Calculated properties

Compound & Space group & Case & Theory & Remark & Result \\
\hline
dihafnium silicide & I4/mcm & at the r2SCAN equilibrium geometry & HSE & - & ρ₀λ product along a (constant mean free path approximation) 34.8 ×10⁻¹⁶ Ω m²; resistivity–mean free path product for transport along c, constant-λ approximation 12.3 ×10⁻¹⁶ Ω m²; product of bulk resistivity and electron mean free path ρ$_{0λ}$ (constant λ, conductivity averaged over directions) 21.6 ×10⁻¹⁶ Ω m² \\
alpha-tellurium(IV) oxide & - & substitutional hafnium impurity at the tellurium site (Hf$_{Te}$) & r²SCAN & this charge state isn't settled & d$_{min}$(Hf–O), q = +3 2.06 Å; Hf dopant offset from the lattice site at q = +3 0.91 Å; d$_{min}$(Hf–O), q = 0 1.92 Å; Hf dopant offset from the lattice site at q = 0 0.01 Å; d$_{min}$(Hf–O), q = -2 1.99 Å; Hf dopant offset from the lattice site at q = -2 0.18 Å \\
amorphous Al$_{2}$O$_{3}$ film surface with an areal OH density of 7.2/nm² & - & reaction Hthd → thd* + H* (by O-H scission; Hthd = 2,2,6,6-tetramethyl-3,5-heptanedione (enol)), in-plane cell area 2.22 nm², pressure of the gas 10 Pa & transition-state theory on HSE06-D3(BJ)//r2SCAN+rVV10 & r2SCAN+rVV10 missed its lab check on sticking probabilities; one patch of a glass that a learned potential made; the slab has a lower form; with estimated vibrations & decadic logarithm of the rate coefficient in s⁻¹ for reaction out of the adsorbed state at 250 °C 4.6 \\
La- and Ta-codoped o-ZrO$_{2}$ (Pca2₁), La at 6.25% and Ta at 6.25% of the cation sublattice & - & (001) thin film under +2% biaxial strain, one quasirandom Zr$_{28}$La$_{2}$Ta$_{2}$O$_{64}$ supercell & HSE06 on r2SCAN+rVV10 geometries & not checked against measurements & calculated band-gap energy (counting any defect levels) 5.26 eV \\